Calculations on wurtzite-structure Zn0.67Mg0.33O with 8.33% cation-site occupancy by gallium and 4.17% charge-compensating metal-site vacancies (stress-free, one quasi-random Zn26Mg16Ga4O48 cell, single domain) with DFT (LDA) (remark: not checked against measurements) yield a piezoelectric stress coefficient e33 of 1.86 C/m², a piezoelectric stress coefficient e31 of -0.62 C/m², a piezoelectric stress coefficient e15 of -0.45 C/m² and an e31,eff of a substrate-clamped thin film of -1.91 C/m².

Calculations on the reaction H2 → H* + H* (dissociative adsorption) on GaN(10-10) surface, no adsorbates or surface termination groups (0.99 nm² cell) with HSE06-D3(BJ)//r²SCAN+rVV10 (remark: r2SCAN+rVV10 missed its lab check on barriers) yield an Ea from the adsorbed state of 0.11 eV, a ΔE‡ measured from the infinitely separated reactants of -0.08 eV, a reverse activation energy of 1.44 eV and a ΔE‡_overall, largest rise from any state to a subsequent one of 0.11 eV.

Calculations on the hydrolysis of the Si–O bond of Si(OH)2F-OH in aqueous solution (3 further explicit waters, in pure water, associative path) with ωB97M-V/SMD//B3LYP-D4 (remark: this method missed its lab check) yield a ΔE‡_elec(gas) contribution to ΔG‡ (25 °C) of -5.9 kJ mol⁻¹, a continuum solvation contribution to the Gibbs energy of activation at 25 °C of 4.9 kJ mol⁻¹, a ΔZPE term of the free-energy barrier ΔG‡ at 25 °C of 9.7 kJ mol⁻¹, a ΔH‡_thermal (25 °C, excl. ZPE) of -7.8 kJ mol⁻¹ and an entropic component of the activation free energy (−TΔS, 25 °C) of 58.6 kJ mol⁻¹.

Calculations on the reaction N2H4* → 2 NH2* on Ru(10-15) precovered with 2.2 tmm per nm² (1.35 nm² cell, tmm: trimethylenemethane) with harmonic transition-state theory on RPBE//rev-vdW-DF2 (remark: the layer rearranges into a lower form than its reference; the layer has a lower arrangement that the search missed; counts from the reactant's rearranged layer; the search may have missed a lower arrangement of the layer) yield a log10 of the forward rate constant in s⁻¹ at 200 °C of 9.0, a log10 of the forward rate constant in s⁻¹ at 300 °C of 9.7 and a log10 of the forward rate constant in s⁻¹ at 400 °C of 10.3.

Calculations on an intermediate species in the gas-phase formation of Ti(GeH2I)I3 from TiI4 and GeH2 via insertion (singlet, with both the old and the new bonds) with PBE0-D3(BJ)//ωB97X-D3(BJ) (remark: not checked against measurements) yield a ΔH_298 with respect to the isolated reactants of -137.0 kJ mol⁻¹.

With ωB97M-V//ωB97X-D3(BJ), we obtain for gaseous Se(OH)(OtBu) (name: (tert-butoxo)(hydroxo)selenium) (remark: not checked against measurements; spin-contaminated) a vertical electron detachment energy of the anion of 2.78 eV.

With DFT-HSE06, we obtain for cobalt incorporated on the aluminum sublattice (Co_Al) in alpha-Al2O3 (charge -2, spin 1, about C3 symmetry, nucleus: Al with 6 O at 1.80 to 2.08 Å, 2.72 Å from the atom with the most spin, mean of 3 alike) an e²qQ/h of ²⁷Al of -3.07 MHz, a η_EFG of 0.74, a N↑ − N↓ in the atom's Voronoi cell of -0.002 electrons, a PAW-sphere p spin population of the atom of -0.001 electrons and an atomic d spin population ρd (PAW sphere) of -0.001 electrons.

Calculations on gaseous Ir(NMe2)3 (name: tris(dimethylamido)iridium) with binary-encounter-Bethe (BEB) theory on G0W0 levels//ωB97X-D3(BJ) (remark: not checked against measurements) yield a total electron-impact ionization cross section at 8 eV of 0.618 Å², a total electron-impact ionization cross section at 10 eV of 2.53 Å², a total electron-impact ionization cross section at 12 eV of 4.56 Å², a total electron-impact ionization cross section at 15 eV of 8.29 Å², a total electron-impact ionization cross section at 20 eV of 16.0 Å² and a total electron-impact ionization cross section at 30 eV of 26.6 Å².

With harmonic transition-state theory on RPBE//rev-vdW-DF2, we obtain for MoOBr* ⟶ MoBr* + O* on a 8.9 nm⁻² O-precovered, Si-terminated Mo3Si(110) surface (1.35 nm² cell) (remark: the surface itself rearranges; the layer rearranges into a lower form than its reference; the layer has a lower arrangement that the search missed; the layer rearranges into a higher form than its reference, and a lower one may exist) a log10 of the backward rate constant in site⁻¹ s⁻¹ at 300 °C and unit coverages of 5.5.

Calculations on a Ti atom (bonded to 1 O at 1.98 Å and 5 N at 2.03 to 2.18 Å; 2.9 Å from the defect's centre; in the electrode's outer plane) at N on O's site (0.7 Å outside the electrode's outer plane) in a stack of monoclinic ZrO2(010) sandwiched between TiN(001) electrodes with an excess of 5.5 O atoms/nm² with LAK ΔSCF on r²SCAN geometries (remark: atoms' shifts narrowly missed their lab check; one small model of the interface; includes a wider rearrangement of the stack; atoms move off their sites) yield an EB(Ti 2p, with defect) − EB(Ti 2p, same atom without defect) of -0.56 eV.

With r²SCAN on HSE06 geometries, we obtain for F on O's site next to Zr on Hf's site in monoclinic HfO2 (P21/c) (charge 0, spin 1/2, on the O site with 3 Hf at a mean 2.08 Å, about C1 symmetry) a combined contribution of all fluorine atoms to the net spin magnetisation of 0.05 electrons, a combined contribution of all hafnium atoms to the net spin magnetisation of 0.21 electrons, a combined contribution of all oxygen atoms to the net spin magnetisation of 0.26 electrons and a combined contribution of all zirconium atoms to the net spin magnetisation of 0.47 electrons.

Calculations on a Cl atom (in Cl3Mo; bonded to Mo; accepting an H bond from O; one of 3 alike) of the adsorbed product of the step O-H* + O-MoCl4* → (O)2MoCl3* + HCl (earlier: MoCl5 binds at O-H and loses Cl as HCl) on a-SiO2 (4.1 OH/nm²) (coverage 0.69 per nm²) with r²SCAN ΔSCF on r²SCAN+rVV10 geometries (remark: its lab check passed, but had no case like this; one small patch, and a learned potential made the glass; the surface is metastable, as it has a lower form; the product may have lower forms) yield a BE(Cl 2p3/2) relative to E_vac of the surface prior to adsorption (single-line experimental calibration) of 204.89 eV.

Calculations on the first transition state in the aqueous cleavage of the Si-O bond of SiF3-OAl(OH)2(H2O) (a cluster model of a silicate of Al) by F⁻ (3 further explicit waters, etchant at 1 mol/L, associative path; at this point: Si-F forms) with ωB97M-V/SMD//B3LYP-D4 yield a Wiberg bond order (WBO) of the silicon–oxygen bond to the leaving group of 0.86, a q_IAO(central Si) of 2.07 e, an IAO charge on the leaving O of -1.07 e and a Wiberg bond index of the forming Si–F bond of 0.18.

Calculations on a recoiling Sb atom in cubic GaSb (F-43m) (bonded to 4 Ga, 144-atom cell at 0 K, kicked about 3° off [100], 52° from pointing at a bonded neighbour, on a line that passes 2.0 Å from the Ga atom 4.7 Å ahead, one trajectory after a recoil of 13.1 eV) with r²SCAN molecular dynamics (remark: the atoms were still rearranging at a trajectory's end) yield a number of gallium vacancies remaining of 0.00, a number of antimony vacancies remaining of 0.00, a number of surviving interstitials, off-site atoms and antisites of 2, a number of same-species replacements of 1 and a final displacement of the primary knock-on atom of 2.4 Å.

With r²SCAN on r²SCAN+rVV10 geometries, we obtain for the reaction Si-CH3 + CH3OH → Si-OCH3 + CH4 of one molecule with one Si-CH3 bond in porous organosilica glass (SiCOH) with Me/Si = 2/3 (simulation cell: Si27C18O45H54) (at one 1.84 Å bond picked for a low transition state, with the attacked Si bonded to 3 O and 1 C, and the leaving C to 3 H and 1 Si at angles of 110°, 111° and 111° to the bond) (remark: barely checked against measurements; the glass is a bond-switching model; probably about 0.2 eV too low, to judge by coupled cluster on molecules) a TS energy (relative to the isolated molecule and bare glass) of 1.73 eV and an E_act with respect to the molecule's most favorable state next to the bond of 2.03 eV.

With optB88-vdW//rev-vdW-DF2, we obtain for the reaction Ni(C2H5)Cl* → NiCl* + C2H5* on Al-terminated NiAl(100) (remark: the same calculation in rev-vdW-DF2 missed its lab check) a transition-state energy relative to the adsorbed reactant of 0.50 eV.

With HSE06 on r²SCAN geometries, we obtain for an O atom (bonded to 4 In; 3.64 Å from the defect) at an O vacancy holding two H (charge +2; as one H on metal and a hydroxyl; the missing O was bonded to 1 In and 2 Zn; nearest metals Zn at 1.9 Å, Zn at 2.0 Å, In at 2.1 Å, In at 3.3 Å and Ga at 3.4 Å) in amorphous In-Ga-Zn oxide (In:Ga:Zn = 3:1:2) (remark: such values missed their lab check; a learned potential made the glass) a ¹⁷O C_Q of 3.07 MHz.

Calculations on gaseous W(PF3) (name: (trifluorophosphine)tungsten) with binary-encounter-Bethe (BEB) theory on G0W0 levels//ωB97X-D3(BJ) (remark: not checked against measurements; a ground state's spin is unsure) yield a total electron-impact ionization cross section at 8 eV of 0.312 Å², a total electron-impact ionization cross section at 10 eV of 1.58 Å², a total electron-impact ionization cross section at 12 eV of 2.81 Å², a total electron-impact ionization cross section at 15 eV of 4.38 Å², a total electron-impact ionization cross section at 20 eV of 6.87 Å² and a total electron-impact ionization cross section at 30 eV of 10.4 Å².

With LAK on r²SCAN geometries, we obtain for an In atom (bonded to 6 O; 3.36 Å from the defect) at interstitial H (charge -1; as H on metal; nearest metals In at 1.8 Å, In at 2.1 Å, Zn at 3.0 Å, In at 3.1 Å and In at 3.4 Å) in amorphous In-Ga-Zn oxide (In:Ga:Zn = 4:1:1) (remark: such values missed their lab check, which had only other elements; a learned potential made the glass; usually not the lowest form at this charge; the sign means little, as η is near 1) a ¹¹⁵In quadrupolar coupling constant C_Q of 217 MHz.

Calculations on interstitial tungsten diffusion in rutile GeO2 (P42/mnm) (path: the lowest for long-range travel along one line, charge +3) with DFT-HSE06 (remark: a rival form or path lies close; the supercell may bias an open shell's anisotropy; not checked against measurements) yield a dE_m/dε for in-plane biaxial strain, (001) plane (ε > 0 in tension) of -131 meV/%, a minimum strain derivative of the migration barrier over orientations, uniaxial stress along [100] (tensile strain positive) of -43 meV/% and a max. dE_m/dε over orientations (uniaxial stress ∥ [100], tensile ε > 0) of -29 meV/%.

With DFT-HSE06, we obtain for a vacancy of O in MgO (Fm-3m) (net spin 1 μB at charge +1 and 0 μB at charge 0) a (+1/0) donor level above the valence band of 3.77 eV and a (+1/0) donor level below the conduction band of 2.77 eV.

Calculations on the reaction N2O* → N2* + O* on Rh(111) precovered with 6.0 Cl per nm² (1.01 nm² cell) with optB88-vdW//rev-vdW-DF2 (remark: not checked against measurements) yield a ΔEr (each adsorbed species calculated separately) of -2.13 eV.

Calculations on a Zn atom (bonded to 4 O; 2.94 Å from the defect) at an O vacancy with one H 2.4 Å away (charge -1; as H on metal; the missing O was bonded to 1 In and 2 Zn; the metals nearest to the vacant site are Zn at 1.5 Å, Zn at 1.6 Å, In at 2.4 Å, Zn at 2.8 Å and Zn at 2.9 Å) in amorphous 5:1:6 indium-gallium-zinc oxide with LAK on r²SCAN geometries (remark: such values missed their lab check; a learned potential made the glass; it may ionize in a larger cell; metals trap two of the electrons, and in HSE06 such forms are almost never as stable as charge +1) yield a ⁶⁷Zn NQCC (C_Q) of 24.5 MHz.

With DFT-r2SCAN, we obtain for a Ga atom (bonded to 5 O; to 4 O without the defect; 2.52 Å from the defect) at interstitial H (charge +1; as a hydroxyl; nearest metals Ga at 2.5 Å, In at 2.6 Å, In at 2.8 Å, In at 2.8 Å and In at 3.1 Å) in amorphous 2:3:1 indium-gallium-zinc oxide (remark: not checked against measurements; a learned potential made the glass; without the cell's charged background, about 0.2 eV higher per unit of positive charge; with the core hole its sign may differ) an initial-state Ga 1s binding energy relative to the average for gallium in the defect-free film of 0.09 eV and an initial-state chemical shift of the Ga 1s XPS binding energy from the same atom's defect-free value of 0.23 eV.